Calculated properties

Q: What does PBEsol ΔSCF on r2SCAN+rVV10 geometries give for a surface Ta atom (bonded to 10 Ta, and to C and F of the adsorbate; 0.1 Å above the adsorbate-free surface's top heavy atom; one of 3 alike) beside reacted hexafluorobutadiene (split into 4 × F (on Ta) and C4F2 (on Ta)) on clean Ta(110) surface (coverage = 0.81/nm2) (remark: its lab check passed, but had no case like this; other products may be lower)?
A: The Ta 4f7/2 core-level binding energy (CLBE, Fermi-level reference, aligned to one measured peak) is 22.24 eV and the Ta 4f7/2 chemical shift referenced to the substrate's own Ta 4f7/2 line is 0.68 eV.